DFT results

- Sc4AgZn5 in P4/mmm: PBEsol bulk modulus B 88 GPa